DFT results

Q: What does LAK on r2SCAN geometries give for an In atom (with a share of the trapped electrons; neighbours O at 2.12, 2.24, 2.30, 2.47 and 2.52 Å; nearest metal In at 3.07 Å; 2.64 Å from the defect) at interstitial H (charge -1; as a hydroxyl; nearest metals In at 2.3 Å, Zn at 2.5 Å, In at 2.6 Å, Zn at 2.8 Å and In at 2.9 Å) in In-Ga-Zn oxide (amorphous, 4:2:3 metal atomic ratio) (remark: such values missed their lab check, which had only other elements; a learned potential made the glass; metals trap two of the electrons, and in HSE06 such forms are almost never as stable as charge +1; includes a lasting rearrangement of the glass)?
A: The ¹¹⁵In NMR quadrupolar coupling parameter C_Q is -267 MHz and the η (EFG) is 0.21.

Task: estimate the ωB97M-V//PBE0-D3(BJ) result for the gas-phase reaction In(NMe2)3 + H2S → In(NMe2)2(SH) + HNMe2 (remark: not checked against measurements).
Answer: molar enthalpy of reaction, Δ_rH_m, at 298 K -88.8 kJ/mol, ΔG$_{rxn}$ at 298 K and 1 bar -99 kJ/mol, ΔG$_{rxn}$ at 500 K and 1 bar -107 kJ/mol and ΔG$_{rxn}$ at 700 K and 1 bar -114 kJ/mol

Q: What does r2SCAN-D4/SMD//B3LYP-D4 with no outer waters give for the aqueous conversion of [Ga(C2H3O2)(OH)(H2O)4]⁺ (octahedral, singlet, ligand bound by 1 carboxyl O) to [Ga(C2H3O2)(OH)(H2O)3]⁺ (octahedral, singlet, ligand bound by 2 carboxyl O) (balanced by liquid water; ligand, in any protonation state: acetate) (remark: not checked against measurements)?
A: The ΔG°(25 °C) is 4.5 kJ/mol.

Q: What does r2SCAN+rVV10 give for B$_2$H$_6$ adsorbed on silanol-terminated α-cristobalite SiO$_2$(101), 4.9 single (non-geminal) silanols per nm² (associative (non-dissociative) adsorption at 0.61 nm⁻²)?
A: The smallest interatomic distance between non-bonded adsorbate H and surface H atoms is 2.12 angstrom and the largest change in d(B–H) from the free to the adsorbed molecule is 0.012 angstrom.

Q: What does HSE06 ΔSCF on r2SCAN+rVV10 geometries give for a C atom (bonded to 3 H and N; one of 8 alike) of intact adsorbed Sn(NMe2)4 on amorphous HfO2 with 6.7 OH per nm² (coverage 0.84 per nm²) (remark: not checked against measurements; one small patch, and a learned potential made the glass; at best metastable, as a reacted form is lower; a bond of the surface opens)?
A: The C 1s core-level shift (CLS) referenced to C with 3 H and one N as bonded neighbors in the isolated Sn(NMe2)4 molecule is -0.46 eV.

Q: What does r2SCAN+rVV10 with PBEsol's Born charges and ε∞ give for rutile TiO2 with 2 Al for Ti and 1 O vacancy in 16 formula units (lowest arrangement found, (101) film at -2% biaxial strain, space group P1, the ideal rutile cell's axes, single domain at 0 K and fixed strain) (remark: this method missed its lab check; the rutile cell can't hold a distortion that may lower it; for one orientation of the dopants; the cell is polar, so this may be a frozen ferroelectric's response; undoped rutile TiO2 comes out much too soft)?
A: The large-signal ε$_r$ (E ⊥ film plane, ±1 MV/cm) is 166, the out-of-plane induced polarization at 1 MV/cm (stiffer sense) is 13.45 μC/cm² and the stored energy density U (E = 1 MV/cm, out of plane, stiffer polarity) is 5.72 J/cm³.

Q: What does PBEsol give for Sn_4 on TiN(111) whose next N layer is fully replaced by NH (lowest-energy structure found, unreacted with the surface) (remark: the same calculation in r2SCAN+rVV10 missed its lab check; the program warned about an electronic state; an idealized termination)?
A: The cohesive energy per atom of the adsorbed cluster, including its bonding to the surface, vs. free atoms (positive = bound) is 2.72 eV.

Q: What does PBEsol give for the surface step with line direction [1$\bar{1}$1] on the (110) plane of tantalum (Im$\bar{3}$m, No. 229) (average over 10-fold coordinated Ta atoms (neighbors within 3.41 Å) on the stepped (6 5 $\bar{1}$) surface with 14.7 Å wide terraces and unreconstructed single-layer steps)?
A: The displacement u$_⊥$ from the bulk lattice site (normal to the vicinal plane, positive outwards) is -0.09 angstrom, the average bond length change relative to bulk is -1.2 % and the centre of the occupied d band (ε$_d$ − E$_F$) is -1.55 eV.

Q: What does rev-vdW-DF2 give for Rh_5 on clean α-MoO$_3$(010) (lowest-energy structure found, unreacted with the surface) (remark: the same calculation in r2SCAN+rVV10 missed its lab check; an atom lies within the surface)?
A: The energy released per atom when isolated adatoms aggregate into the cluster (positive if exothermic) is 0.48 eV, the E_(N−1) + E$_1$ − E$_N$ (adsorbed clusters and isolated adatom) is 0.65 eV, the ΔE per atom relative to bulk metal is 1.87 eV, the cohesive energy per atom of the adsorbed cluster, including its bonding to the surface, vs. free atoms (positive = bound) is 4.24 eV and the reaction energy for dissociation into adsorbed fragments of 3 and 2 atoms is 0.76 eV.

Q: What does HSE06 at r2SCAN's lattice give for an O$_\text{i}$-Se$_\text{Si}$ pair in diamond cubic silicon (Fd$\bar{3}$m, No. 227) (charge state 0, Cs symmetry)?
A: The ⟨d(O–Si)⟩ (defect O, 2 neighbors, 64-site cell, 1 k-point) is 1.615 angstrom.

Q: What does rev-vdW-DF2 give for CF2 adsorbed on bare Co(0001) (coverage 1.19 per nm², intact) (remark: at best metastable, as a reacted form is lower in r2SCAN+rVV10)?
A: The shortest C(adsorbate)-Co(surface) bond length is 1.93 angstrom.

Q: What does r2SCAN+rVV10 give for SiMe3Cl adsorbed on Si0.5Ge0.5(100)-(2×1), with one H on each dimer atom (coverage 0.82 per nm², intact) (remark: one random arrangement of the alloy)?
A: The Bader net charge on the adsorbed molecule or its fragments is -0.01 e and the vacuum level shift upon adsorption is -0.31 eV.

Q: What does HSE06 give for a V$_\text{C}$-V$_\text{C}$ pair in carbon (Fd$\bar{3}$m, No. 227) (charge +1, spin 1/2, about Cs symmetry, nucleus: C with 4 C at 1.54 to 1.57 Å, 2.44 Å from the atom with the most spin, mean of 2 alike) (remark: may be spin-contaminated)?
A: The smallest-magnitude principal value of the ¹³C hyperfine tensor is 17.7 MHz, the intermediate-magnitude principal value of the ¹³C hyperfine tensor is 17.8 MHz, the ¹³C hyperfine tensor eigenvalue with the largest absolute value is 26.5 MHz and the core-polarization contribution to the ¹³C isotropic hyperfine coupling constant is -2.63 MHz.

Task: estimate the r2SCAN with HSE06 band edges result for C on S's site in zinc-blende CdS (F-43m) (remark: a charge may not be stable).
Answer: charge-state transition level (−2/−1) referenced to the VBM 2.06 eV and charge-state transition level (−2/−1) under the CBM 0.05 eV

Q: What does PBE0-D3(BJ) give for the gas-phase reaction SnH3(vinyl) → SnH3 + vinyl?
A: The reactant Sn-C distance to the leaving group is 2.125 angstrom, the total bond order to the leaving ligand (Wiberg-Mayer analysis) is 0.90, the relaxed stretching force constant of the bond being broken is 230 N/m, the net Bader charge on the leaving group in the reactant is -0.39 e and the electronic dissociation energy to unrelaxed fragments is 338 kJ/mol.

Task: estimate the harmonic transition-state theory on optB88-vdW//rev-vdW-DF2 result for RuHCl(CO)$_3$* + H* → RuCl(CO)$_3$* + H$_2$* on Al-terminated RuAl(100) (remark: the same calculation in rev-vdW-DF2 missed its lab check on barriers).
Answer: log10(k$_f$/s⁻¹) at 200 °C, per site at unit coverages 0.0, log10(k$_f$/s⁻¹) at 300 °C, per site at unit coverages 2.2, log10(k$_f$/s⁻¹) at 400 °C, per site at unit coverages 3.7 and log10 of the reverse rate coefficient in s⁻¹ per surface site at 300 °C, for unit coverages of the reacting species 2.9

Task: estimate the B3LYP-D4/C-PCM result for the first intermediate in the aqueous cleavage of the In-P bond of InCl2(H2O)-PH2 (a cluster model of InP) by HF (3 further explicit waters, etchant at 1 mol/L, a path on which the metal first binds the new group; at this point: with the bond whole and a new group other than water on the metal).
Answer: length of the In–P bond to the leaving group 2.504 angstrom, interatomic distance between In and F in the new bond 2.109 angstrom and angle subtended at the central atom by the added group and the leaving group 112 deg

Q: What does rev-vdW-DF2 give for SiH2OH adsorbed on Mo/Si-terminated tetragonal MoSi2(110) (remark: this method missed its lab check)?
A: The ΔE$_f$ (vs. H$_2$O(g), SiH$_4$(g), H$_2$(g)) is -1.85 eV.

Q: What does PBEsol give for interstitial sulfur (S$_\text{i}$) diffusion in 4H-silicon carbide (path: the lowest for long-range travel within one plane, charge 0) (remark: not checked against measurements)?
A: The diffusion energy barrier is 1.22 eV.

Task: estimate the r2SCAN+rVV10 result for wz-Al$_{0.67}$Sc$_{0.33}$N with a cation-site Ga concentration of 16.7% ((0001) epitaxial film, +2% biaxial strain, alloy modeled by one Al$_{24}$Sc$_{16}$Ga$_8$N$_{48}$ SQS, polarization reversal of 48 formula units along the lowest path found without constraints).
Answer: V‡ per cation site 23.63 Å³, axial ratio c/a at the transition state 1.471 and calculated E$_{gap}$ (at the transition state) 2.89 eV

Q: What does harmonic transition-state theory on rev-vdW-DF2 give for the reaction BH3* + F* → BH2* + HF* on Mo(110) (remark: this method missed its lab check on barriers)?
A: The log10(k$_f$/s⁻¹) at 200 °C, per site at unit coverages is -3.2, the log10(k$_f$/s⁻¹) at 300 °C, per site at unit coverages is -0.1, the log10(k$_f$/s⁻¹) at 400 °C, per site at unit coverages is 2.1 and the log10 of the reverse rate coefficient in s⁻¹ per surface site at 300 °C, for unit coverages of the reacting species is 10.8.

Q: What does optB88-vdW//r2SCAN+rVV10 give for the reaction [C2H3O2]* + MoCl5 → Cl* + [C2H3O2]MoCl4* at a full inhibitor layer of acetic acid (bound by AcOH → C2H3O2* + ½ H2; 7.6 per nm²) on bare Ru(0001) (1.57 nm² cell) (remark: not checked against measurements)?
A: The ΔE‡ relative to the separated reactants is 0.90 eV and the energy change of reaction from isolated reactants to adsorbed products is 0.03 eV.

Task: estimate the RPBE on r2SCAN+rVV10 geometries result for a wurtzite-phase AlN(0001) capacitor with SrO-terminated SrNbO$_3$(001) top and bottom electrodes shorted together (monodomain film of 8 cation layers, SrNbO$_3$ in the cubic perovskite structure strained to match it, abrupt interfaces) (remark: the same calculation in HSE06 missed its lab check; the electrode is strained by up to 5.7%; an electrode reconstructed; sensitive to spin).
Answer: electron barrier height for polarization directed away from the interface 3.40 eV, n-type SBH (polarization into the interface) 0.52 eV, p-type SBH (polarization away from the interface) 0.83 eV and p-type SBH (polarization into the interface) 3.71 eV

Q: What does r2SCAN+rVV10 give for the band of the O-H stretch of hydrogen-bonded OH bonded to two Al and Hf (the higher in wavenumber of 2 such; one mode per cell) at the reacting site after the step O-HfCl3* + H2O → O-HfCl2(OH)* + HCl (earlier: HfCl4 binds at O-H and loses Cl as HCl) on hydroxylated α-Al$_2$O$_3$(0001) slab bearing 15.3 bridging OH per square nanometer of surface (A$_{cell}$ = 1.4 nm²) (remark: not checked against measurements; the product may have lower forms)?
A: The out-of-plane IR intensity per cell is 3.8 km/mol.